r²SCAN gives BeS2Zn (space group Cm, #8) a formation energy from the elements of -1.10 eV/atom.
BEEF-vdW gives C6MoSi2Ta2W (space group Cm, #8) a formation energy from the elements of 0.19 eV/atom.
GGA-PBEsol predicts that AlSn3V12 (space group Fm-3, #202) has a formation energy from the elements of -0.13 eV/atom.
PET-OMAD-S+D3(BJ) (machine-learned potential) predicts that a 2D form of Bi2SbScTe6 (space group Pm, #6) (1 monolayer) has a formation energy from the elements of -0.30 eV/atom.
GGA-PBEsol gives Ba5O2Sb2 (space group C2/m, #12) a formation energy from the elements of -1.74 eV/atom.
HSE06+D3(BJ) predicts that a 2D form of S8Sn2TiV (space group P2/m, #10) (1 monolayer) (remark: doubtful: it includes the strain energy of another functional's geometry) has a formation energy from the elements of -0.78 eV/atom.
HSE gives Ag3O4Sb (space group P4_122, #91) (remark: doubtful: two programs disagree under PBEsol) a formation energy from the elements of -0.64 eV/atom.
PET-OMAD-S (machine-learned potential) gives HfZrTi2As2 (space group Cmcm) a formation energy from the elements of -1.01 eV/atom.